- zirconium diphosphide (ZrP₂) in Pnma: r2SCAN meta-GGA resistivity rise at 300 K 0.40 % per K, resistivity at 77 K 3.9 μΩ cm, resistivity of 8nm wire along best of three axes at 300 K 65 μΩ cm, current weighted mean free path at 300 K 15 nm, Drude lifetime at 300 K 24 fs, electronic thermal conductivity by Wiedemann Franz at 300 K 18 W/(m K)